At the r²SCAN level, La2NiIr (P21/m) shows an average Bader volume of La of 22.7 Å^3, an average Bader volume of Ni of 20.4 Å^3 and an average Bader volume of Ir of 27.9 Å^3.
According to r²SCAN, monoclinic Ba2 O8 Zr3 (No. 12) has a shear elastic modulus of 40.7 GPa, an E of 108 GPa, a Poisson's ratio σ of 0.33, a mass per unit volume of 5.19 g cm⁻³, a bulk modulus B of 105 GPa and a universal anisotropy index (5G_V/GR + KV/KR − 6) of 1.0.
At the r²SCAN level, tetragonal Bi2 Pd9 Sc1 (No. 123) shows an unscreened free-electron (Drude) plasma energy of 2.83 eV, a smallest principal Drude plasma energy ħω_p of 2.21 eV, a −ε1/ε2 at 633 nm of 0.03, a solar absorptivity of the opaque material of 39 %, a VLT (10 nm film) of 15 % and a spectral width of the hyperbolic regime of 0.00 eV.
At the r²SCAN+rVV10 level, VSbS3 (Pnma) shows an electron effective mass along b of 2.0 m₀, an electron effective mass along the c axis of 2.3 m₀ and an effective mass of electrons along the crystallographic a axis of 2.9 m₀.
According to r²SCAN+U, cubic Mo1 O6 Ra2 Ta1 (No. 225) has a maximum sphere-projected spin moment of 1.74 μ_B.
At the r²SCAN+rVV10 level, monoclinic Cs2 Np1 Rb3 S6 (No. 12) shows a number of electrons in occupied 5p states per Cs atom of 6.0, a normalized first moment of the occupied Cs 5p projected density of states about the VBM of -7.68 eV, a number of electrons in occupied 4p states per Rb atom of 6.0, a normalized first moment of the occupied Rb 4p projected density of states about the VBM of -10.54 eV, a number of electrons in occupied 6d states per Np atom of 3.0 and a number of electrons in occupied 5f states per Np atom of 3.9.
According to r²SCAN, BiMgTeO6 (P-31c) has a color coordinate L* of 48, a CIELAB red-green coordinate a* of -6, a CIELAB b* of -2 and a CIELAB chroma of 6.
According to r²SCAN+rVV10, CdTlSb (Pnma) has an EFG Vzz (Cd) of 3.70 ×10²¹ V/m², a cadmium electric field gradient (EFG) asymmetry parameter of 0.47, an EFG Vzz (Tl) of 3.99 ×10²¹ V/m² and a thallium electric field gradient (EFG) asymmetry parameter of 0.76.